Simulation summary

A nearest-neighbor H_i–Y_Hf pair in monoclinic HfO2 in #14 (net spin 1 μB at charge -1 and 0 μB at charge -2, in a metastable form at charge -2) was studied in HISS (remark: one charge is never the lowest (negative U); a lower electronic state was found; the pair isn't bound at some charges; such barriers missed their lab check, and real ones can be far lower), where its classical electron capture barrier at charge -1 from the configuration coordinate diagram equals 0.19 eV and its Marcus barrier for electron capture in charge state -1 equals 0.18 eV. Rh on Ga's site in zinc-blende GaAs in F-43m (net spin 2 μB at charge 0 and 3 μB at charge -1) was studied in HISS (remark: the spin is unsure; the carrier changes its orbital on the way; such barriers missed their lab check, and real ones can be far lower), where its classical electron capture barrier at charge 0 from the configuration coordinate diagram equals 1.14 eV, its Marcus barrier for electron capture in charge state 0 equals 1.24 eV and its hole capture barrier from Marcus theory (initial charge state -1) equals 0.29 eV. Within hybrid DFT (HSE06), the point defect Mn_Zr in monoclinic ZrO2 (net spin 4 μB at charge +1 and 3 μB at charge 0) (remark: the spin is unsure; the host also self-traps holes; from an extrapolated curve; such barriers missed their lab check, and real ones can be far lower) is found to have a classical barrier to hole trapping by the defect in charge state 0, from configuration-coordinate curves of 0.04 eV and a hole capture barrier from Marcus theory (initial charge state 0) of 0.04 eV. Rh on Si's site in 3C-SiC in F-43m (net spin 1 μB at charge 0 and 2 μB at charge -1) was studied in DFT (r2SCAN) (remark: the carrier changes its orbital on the way; one charge would lose its carrier to a band; such barriers missed their lab check, and real ones can be far lower), where its classical electron capture barrier at charge 0 from the configuration coordinate diagram equals 0.12 eV and its Marcus barrier for electron capture in charge state 0 equals 0.12 eV. Within DFT (r2SCAN), a nearest-neighbor Vac_Ga–Fe_Ga pair in GaN (net spin 3 μB at charge +1 and 2 μB at charge 0) (remark: the spin is unsure; may be a broken-symmetry spin state; such barriers missed their lab check, and real ones can be far lower) is found to have a classical barrier to hole trapping by the defect in charge state 0, from configuration-coordinate curves of 0.01 eV and a hole capture barrier from Marcus theory (initial charge state 0) of 0.01 eV. Within HISS, the point defect Na_Ca in cubic CaF2 (net spin 1 μB at charge 0 and 0 μB at charge -1) (remark: from an extrapolated curve; such barriers missed their lab check, and real ones can be far lower) is found to have a classical barrier to hole trapping by the defect in charge state -1, from configuration-coordinate curves of 0.05 eV and a hole capture barrier from Marcus theory (initial charge state -1) of 0.13 eV. A nearest-neighbor Li_i–Pt_Si pair in Si (net spin 0 μB at charge +1 and 1 μB at charge 0) was studied in HISS (remark: the spin is unsure; from an extrapolated curve; such barriers missed their lab check, and real ones can be far lower), where its classical electron capture barrier at charge +1 from the configuration coordinate diagram equals 1.15 eV. The point defect F_i in cubic In2O3 (net spin 1 μB at charge 0 and 0 μB at charge -1) was studied in DD-r2SCAN (remark: one vibration describes it poorly; the host also self-traps holes; from an extrapolated curve; such barriers missed their lab check, and real ones can be far lower), where its classical barrier to hole trapping by the defect in charge state -1, from configuration-coordinate curves equals 0.02 eV and its hole capture barrier from Marcus theory (initial charge state -1) equals 0.00 eV.